According to LDA, intermetallic Sr3MgIn2 (P4/mmm, no. 123) has a DOS within ~0.2 eV of EF of 0.685 states/eV per atom.
At the r2SCAN-L level, intermetallic MgPd2Ga (Fm-3m, no. 225) shows a DOS within ~0.2 eV of EF of 0.396 states/eV per atom and an average electron speed at the Fermi level of 8.650 10⁵ m/s.
According to OFR2, PtCo2Si2 (P4/mbm) has a DOS within ~0.2 eV of EF of 0.585 states/eV per atom.
According to r2SCAN, intermetallic YCu4Zn2 (I4/mmm, no. 139) ((001) plane strained biaxially by +2.25%, remaining dimensions unchanged) has a DOS within ~0.2 eV of EF of 0.454 states/eV per atom and an average in-plane stress (tensile positive) of 5.429 GPa.
According to r2SCAN, Zr3SiSe (Cmcm, no. 63) (+2.4% isotropic strain within the (001) plane) has a DOS within ~0.2 eV of EF of 0.585 states/eV per atom, a strain energy per atom of 10.73 meV atom⁻¹ and an average in-plane stress (tensile positive) of 2.961 GPa.
According to LDA, intermetallic Ta3W2 (R-3m, no. 166) has a DOS within ~0.2 eV of EF of 0.805 states/eV per atom.
At the HSE06 level, hexagonal close-packed ruthenium metal shows a DOS within ~0.2 eV of EF of 0.598 states/eV per atom and an average electron speed at the Fermi level of 9.107 10⁵ m/s.
According to HSE06, rocksalt indium(III) arsenide has a DOS within ~0.2 eV of EF of 0.490 states/eV per atom and an average electron speed at the Fermi level of 8.848 10⁵ m/s.